Calculated properties

The recoil ejection of SiF from the surface of F-passivated Si(111) (one F per top-layer Si) (T = 0 K, supercell area 1.15 nm², one trajectory following a 7.628 eV outward normal recoil of the whole SiF species, with its Si atom 1.61 Å deeper than the topmost atom and 3 Si–Si bonds to the surface) was studied in r²SCAN molecular dynamics, where its force pulling the SiF back (at 9.45 fs) equals 3.39 eV/Å, its force pulling the SiF back (at 20.08 fs) equals 4.55 eV/Å, its force pulling the SiF back (at 33.76 fs) equals 2.21 eV/Å, its force pulling the SiF back (at 50.28 fs) equals 0.81 eV/Å, its force pulling the SiF back (at 68.81 fs) equals 0.91 eV/Å and its force pulling the SiF back (at 91.69 fs) equals 0.43 eV/Å.
The recoil ejection of SiF from the surface of restructured variant of non-crystalline Si₃N₄ carrying both NH and F (16.52 eV of recoil energy imparted along the outward normal to the entire SiF moiety, attached via 3 Si–N bonds with its Si lying 1.49 Å beneath the topmost atom, 1.16 nm² simulation cell, 0 K, single run) was studied in r²SCAN molecular dynamics (remark: a learned potential made the glass), where its force pulling the SiF back (at 6.61 fs) equals 7.73 eV/Å, its force pulling the SiF back (at 13.58 fs) equals 9.27 eV/Å, its force pulling the SiF back (at 22.93 fs) equals 5.33 eV/Å, its force pulling the SiF back (at 33.41 fs) equals 2.37 eV/Å, its force pulling the SiF back (at 46.91 fs) equals 1.89 eV/Å and its force pulling the SiF back (at 63.41 fs) equals 1.59 eV/Å.